Calculated properties

amorphous gallium zinc oxide with an atomic Ga:Zn ratio of 1:1, O atom (bonded to 2 Ga and 1 Zn; 2.93 Å from the defect) at an O vacancy holding one H (charge -1; as H on metal; the missing O was bonded to 2 Ga and 1 Zn; nearest metals Ga at 1.9 Å, Zn at 1.9 Å, Ga at 2.4 Å, Zn at 3.2 Å and Ga at 3.3 Å)
functional: LAK on r2SCAN geometries
remark: such values missed their lab check; a learned potential made the glass; metals trap two of the electrons, and in HSE06 such forms are almost never as stable as charge +1
quadrupole coupling C_Q of ¹⁷O: 3.59 MHz

gas-phase CoF(CO)₂⁺ production via e⁻ + CoF(CO)₃ → CoF(CO)₂⁺ + CO + 2e⁻
functional: B2GP-PLYP-D3(BJ)//ωB97X-D3(BJ)
remark: not checked against measurements; a ground state's spin is unsure; spin-contaminated
thermochemical threshold energy at 0 K: 9.60 eV

gas-phase reaction TiCp2HMe → TiCp2 + CH4
functional: ωB97M(2)//PBE0-D3(BJ)
remark: not checked against measurements; the products need a change of spin
activation enthalpy at 298 K (one step): 65.2 kJ/mol

c-boron nitride, (C_B–C_B) defect complex, charge +1, Cs symmetry, atom: the defect's C with the shorter distance to its nearest N, with 4 N as neighbours
functional: r²SCAN
single-atom (Einstein) wavenumber (stiffest axis, with all other atoms held): 1000 cm-1
single-atom (Einstein) wavenumber (middle axis, with all other atoms held): 922 cm-1
single-atom (Einstein) wavenumber (softest axis, with all other atoms held): 895 cm-1